First-principles data

[HSE06+D3(BJ)] InGaSe2, atomically thin sheet, +1.5% biaxial strain in its plane (remark: doubtful): E_vac − E_VBM = 6.31 eV